formula, space group, method, result
NiPtSn2Zr2, Pm, r2SCAN meta-GGA, mean Zr Bader volume 15.0 Å³; mean Ni Bader volume 17.9 Å³; mean Pt Bader volume 26.3 Å³; mean Sn Bader volume 24.1 Å³
Tl2HgNp3O12, C2/m, r2SCAN meta-GGA, mean Tl Bader volume 35.1 Å³; mean Hg Bader volume 20.1 Å³; mean Np Bader volume 13.6 Å³; mean O Bader volume 15.8 Å³
V2NiAu, P4/mmm, r2SCAN meta-GGA, mean V Bader volume 10.8 Å³; mean Ni Bader volume 13.0 Å³; mean Au Bader volume 19.9 Å³
N2OSrTa, C2/m, r2SCAN meta-GGA, mean Sr Bader volume 18.2 Å³; mean Ta Bader volume 11.4 Å³; mean O Bader volume 19.4 Å³; mean N Bader volume 15.0 Å³
C2FeY, Amm2, r2SCAN meta-GGA, mean Y Bader volume 13.8 Å³; mean Fe Bader volume 12.7 Å³; mean C Bader volume 11.6 Å³
CrO6PtRh, P-31c, r2SCAN meta-GGA, mean Pt Bader volume 11.9 Å³; mean Cr Bader volume 6.7 Å³; mean Rh Bader volume 11.0 Å³; mean O Bader volume 10.1 Å³
F5LiMn, Pmmn, r2SCAN+U, mean Li Bader volume 3.2 Å³; mean Mn Bader volume 6.2 Å³; mean F Bader volume 15.2 Å³
AcCs3F7, Cm, r2SCAN meta-GGA, mean Cs Bader volume 36.7 Å³; mean Ac Bader volume 22.5 Å³; mean F Bader volume 18.3 Å³
AgF6Hg2, P42/mnm, r2SCAN meta-GGA, mean Ag Bader volume 15.8 Å³; mean Hg Bader volume 19.0 Å³; mean F Bader volume 14.9 Å³
La4PdSe3, P2/c, r2SCAN+rVV10, mean La Bader volume 23.4 Å³; mean Pd Bader volume 33.9 Å³; mean Se Bader volume 32.7 Å³
NiO4Ta, P2/c, r2SCAN+U, mean Ni Bader volume 7.6 Å³; mean Ta Bader volume 9.1 Å³; mean O Bader volume 11.4 Å³
AgAs2La2MnO2, P-4m2, r2SCAN meta-GGA, mean La Bader volume 20.1 Å³; mean Mn Bader volume 13.7 Å³; mean Ag Bader volume 19.9 Å³; mean As Bader volume 28.0 Å³; mean O Bader volume 13.5 Å³
CaSc3Pt4, P4/mmm, r2SCAN meta-GGA, mean Ca Bader volume 11.6 Å³; mean Sc Bader volume 10.3 Å³; mean Pt Bader volume 26.1 Å³
AlAuZn, F-43m, r2SCAN meta-GGA, mean Au Bader volume 30.8 Å³; mean Zn Bader volume 14.7 Å³; mean Al Bader volume 8.9 Å³
Li2CrV3O8, C2/c, r2SCAN+U, mean Li Bader volume 3.1 Å³; mean Cr Bader volume 7.7 Å³; mean V Bader volume 7.1 Å³; mean O Bader volume 13.2 Å³
Bi5La6Se, C2/m, r2SCAN+rVV10, mean La Bader volume 25.0 Å³; mean Bi Bader volume 46.4 Å³; mean Se Bader volume 37.5 Å³
Bi2O6Re, Aea2, r2SCAN meta-GGA, mean Bi Bader volume 18.1 Å³; mean Re Bader volume 9.3 Å³; mean O Bader volume 12.4 Å³
Sc8P3OS3, R-3m, r2SCAN meta-GGA, mean Sc Bader volume 12.2 Å³; mean P Bader volume 27.9 Å³; mean O Bader volume 14.7 Å³; mean S Bader volume 25.9 Å³
CuMgO7P2, P21/c, r2SCAN+U, mean Cu Bader volume 10.2 Å³; mean Mg Bader volume 4.8 Å³; mean P Bader volume 2.7 Å³; mean O Bader volume 14.0 Å³
Br5Cs2IPa, I4mm, r2SCAN+rVV10, mean Cs Bader volume 40.1 Å³; mean Pa Bader volume 20.6 Å³; mean I Bader volume 47.9 Å³; mean Br Bader volume 40.6 Å³
Bi2O4SeY, P4/mmm, r2SCAN meta-GGA, mean Y Bader volume 12.0 Å³; mean Bi Bader volume 19.7 Å³; mean O Bader volume 13.2 Å³; mean Se Bader volume 32.4 Å³
Ru5Ta2V, Pbam, r2SCAN meta-GGA, mean Ta Bader volume 12.4 Å³; mean V Bader volume 9.1 Å³; mean Ru Bader volume 16.6 Å³
Ba2ZnUO6, Fm-3m, r2SCAN meta-GGA, mean Ba Bader volume 22.6 Å³; mean Zn Bader volume 8.8 Å³; mean U Bader volume 13.5 Å³; mean O Bader volume 13.4 Å³
AgC2Li, P-6m2, r2SCAN meta-GGA, mean Li Bader volume 3.6 Å³; mean Ag Bader volume 27.2 Å³; mean C Bader volume 17.4 Å³
Ir2SiY2, C2/c, r2SCAN meta-GGA, mean Y Bader volume 15.2 Å³; mean Ir Bader volume 25.9 Å³; mean Si Bader volume 16.4 Å³
Sc4C2SbTe, P-6m2, r2SCAN meta-GGA, mean Sc Bader volume 10.6 Å³; mean C Bader volume 19.1 Å³; mean Sb Bader volume 33.0 Å³; mean Te Bader volume 31.1 Å³
Y3ScSb2, Ibam, r2SCAN+rVV10, mean Y Bader volume 19.1 Å³; mean Sc Bader volume 16.7 Å³; mean Sb Bader volume 41.4 Å³
Ce4Ga2O4S5, P1, r2SCAN meta-GGA, mean Ce Bader volume 17.2 Å³; mean Ga Bader volume 17.8 Å³; mean O Bader volume 11.6 Å³; mean S Bader volume 26.2 Å³
Co5Ge2, P63cm, r2SCAN meta-GGA, mean Co Bader volume 11.0 Å³; mean Ge Bader volume 13.3 Å³
Cs3MnO4, Imm2, r2SCAN+U, mean Cs Bader volume 35.5 Å³; mean Mn Bader volume 8.0 Å³; mean O Bader volume 18.3 Å³
Y3Zn3Ge2, Cmcm, r2SCAN meta-GGA, mean Y Bader volume 17.1 Å³; mean Zn Bader volume 21.9 Å³; mean Ge Bader volume 26.9 Å³
LaGa, P212121, r2SCAN meta-GGA, mean La Bader volume 26.0 Å³; mean Ga Bader volume 27.4 Å³